Computed values

Task: estimate the HSE06 result for F$_{8}$K$_{6}$Mn (space group #225).
Answer: theoretical band gap 4.55 eV

Task: estimate the HSE06 result for Bi$_{2}$Sr$_{2}$Te$_{5}$ (space group #164).
Answer: theoretical band gap 1.08 eV

Q: What does r²SCAN+U give for AmO$_{15}$Sr$_{4}$Ti$_{5}$ (space group #12)?
A: The mean Bader effective charge Q$_{B}$ of Sr is 1.63 e, the mean Bader effective charge Q$_{B}$ of Am is 1.82 e, the mean Bader effective charge Q$_{B}$ of Ti is 2.36 e and the mean Bader effective charge Q$_{B}$ of O is -1.34 e.

Q: What does r²SCAN give for CrLi$_{2}$S$_{4}$U (space group #10)?
A: The μ$_{0M}$ is 0.47 T and the P(E$_{F}$) is 100 %.

Task: estimate the r²SCAN result for Al$_{9}$La$_{3}$Pt$_{2}$ (space group #71).
Answer: average interband ε₂ between 800 and 2500 nm 30

Task: estimate the r²SCAN result for LaPdRh (space group #74).
Answer: ħω_p (intraband, unscreened) 3.53 eV, minimum unscreened plasma energy over polarizations 3.42 eV, position of the lowest plasmon resonance 10.24 eV, LSPR quality factor −ε′/ε″ (λ = 633 nm) 0.14, fraction of incident sunlight absorbed by an opaque specimen 41 % and daylight transmission at 10 nm thickness 22 %

Task: estimate the r²SCAN result for Al$_{2}$Ti$_{4}$Zn$_{5}$ (space group #10).
Answer: fractional change in magnetic moment per fractional change in volume 1.41 and K 106 GPa

Task: estimate the HSE06 result for AsPd$_{5}$Y (space group #123).
Answer: theoretical band gap 0.00 eV

Task: estimate the r²SCAN+rVV10 result for AuBaSb$_{3}$ (space group #11).
Answer: lightness (L*) 78, CIELAB a* 1, b* value -1 and CIELAB chroma C* 1

Task: estimate the r²SCAN result for Pt$_{9}$WZn$_{2}$ (space group #123).
Answer: density of states at the Fermi energy including spin-orbit interaction 0.62 per eV per atom and E$_{coh}$ with spin-orbit coupling 5.08 eV/atom

Q: What does r²SCAN give for NbRhZn$_{2}$ (space group #216)?
A: The average QTAIM atomic volume of Nb is 14.0 Å3, the average QTAIM atomic volume of Rh is 18.9 Å3 and the average QTAIM atomic volume of Zn is 12.8 Å3.

Task: estimate the r²SCAN+U result for CoMn$_{2}$O$_{9}$Sr$_{4}$ (space group #1).
Answer: theoretical min. direct gap 2.58 eV